formula	symmetry	functional	result
UOs3	Pm-3m	r2SCAN	E_form -0.17 eV/atom
Sc3Fe	No. 63	r2SCAN	3d-projected electron count per Sc site in the occupied bands 1.9; scandium 3d band centre (filled states only, Fermi level at zero) -1.24 eV; 3d-projected electron count per Fe site in the occupied bands 6.9; iron 3d band centre (filled states only, Fermi level at zero) -1.95 eV
PbNiAtO6	P312	r2SCAN+U	density of states at the Fermi level with spin-orbit coupling 0.13 per eV per atom
TlAgSe	No. 62	r2SCAN	Vzz at the Tl nucleus 3.65 ×10²¹ V/m²; Tl-site field-gradient asymmetry parameter 0.35; Vzz at the Ag nucleus 6.64 ×10²¹ V/m²; Ag-site field-gradient asymmetry parameter 0.24; Vzz at the Se nucleus -7.08 ×10²¹ V/m²; Se-site field-gradient asymmetry parameter 0.00
Y3ZrNi8	No. 160	r2SCAN	L* 83; CIE a* 3; yellowness (b*) 6; C* 6
magnesium cyanamide	No. 62	r2SCAN + spin-orbit coupling	magnitude of the valence-band spin splitting 0.00 meV; α (VB spin splitting) 0.00 eV Å; conduction-electron spin splitting 0.00 meV; coefficient α of the linear-in-k spin splitting in the conduction band 0.00 eV Å
CaIr4Sn6	I-42m	r2SCAN	reflectivity at 450 nm 46 %; reflectivity at 550 nm 48 %; reflectivity at 633 nm 41 %; reflectivity at 650 nm 40 %
BiMgO3	R-3	r2SCAN	absolute value of eQV_zz/h at the oxygen nucleus 5.97 MHz; highest O NQR frequency 1.77 MHz
Pb3Fe2(PO4)4	No. 14	r2SCAN+U	Vzz at the Fe nucleus -1.64 ×10²¹ V/m²; Fe-site field-gradient asymmetry parameter 0.19
ordered MgBr0.5Cl1.5	No. 166	r2SCAN+rVV10	cell volume per atom 23.4 A^3/atom
MoCrRhIr	No. 47	r2SCAN	⟨μ_spin(Cr)⟩ including induced moments 1.58 μB
Ti3Ta2Mn3	No. 71	r2SCAN	λ_dip (reflectance) 460 nm; minimum reflectance of the dip 47 %
La2AlSn2	No. 71	r2SCAN	mean Bader basin volume V_Bader of La 25.9 Å³; mean Bader basin volume V_Bader of Al 23.0 Å³; mean Bader basin volume V_Bader of Sn 34.8 Å³
C3H3NO2S2	No. 14	r2SCAN+rVV10	mean Bader basin volume V_Bader of C 10.0 Å³; mean Bader basin volume V_Bader of H 5.3 Å³; mean Bader basin volume V_Bader of O 15.8 Å³; mean Bader basin volume V_Bader of N 7.7 Å³; mean Bader basin volume V_Bader of S 21.9 Å³
Ti3Au4Al2	No. 164	r2SCAN	resistivity–mean free path product along the worst axis 21.7 ×10⁻¹⁶ Ω m²; current spin polarization 8 %
BaSc2S4	Pnma	r2SCAN	electron effective mass 0.62 m₀
yttrium oxycyanamide	No. 164	r2SCAN	compression modulus 130 GPa
Mg2In2Bi	P-1	r2SCAN+rVV10	real part of the relative permittivity at 633 nm -25; imaginary part of the dielectric constant at a wavelength of 633 nm 29
Ba2UBe2As4	No. 12	r2SCAN	absolute local spin moment on U including SOC 1.85 μB; net spin magnetisation including spin-orbit coupling 1.87 μB per formula unit
K3B5O8(OH)2	No. 43	r2SCAN shifted to the HSE06 gap	photon energy at which the direct absorption coefficient reaches 1 μm⁻¹ 7.48 eV; calculated absorption threshold measured from the band-gap energy 0.79 eV; photon energy at which the direct absorption coefficient reaches 10 μm⁻¹ 8.69 eV; 589 nm absorption coefficient due to k-conserving transitions 0.00 per μm; ideal solar conversion efficiency of a 0.5 micron thick PV cell without phonon-assisted absorption 0.0 %
CaSn2GeTe4	P2/m	r2SCAN+rVV10	effective electron mass at 4° to the [10−1] direction 0.10 m₀; effective electron mass at 4° to the [101] direction 0.14 m₀; effective electron mass in the b direction 0.26 m₀
Cs2Li2VTe4	C222	HSE06	calculated smallest direct band-gap energy Eg,dir 1.21 eV
ZrAgZn	No. 12	r2SCAN	mean Bader basin volume V_Bader of Zr 16.7 Å³; mean Bader basin volume V_Bader of Ag 20.7 Å³; mean Bader basin volume V_Bader of Zn 17.1 Å³
NaTl2MnBr6	No. 2	r2SCAN+U+rVV10 shifted to the HSE06 gap	static index of refraction (electronic only) 2.36; optical dielectric constant 5.55; refractive index n (λ = 589 nm) 1.90; Δn(λ → ∞) 0.313; optical anisotropy Δn (589 nm) 0.307; photon energy at which the direct absorption coefficient reaches 1 μm⁻¹ 1.07 eV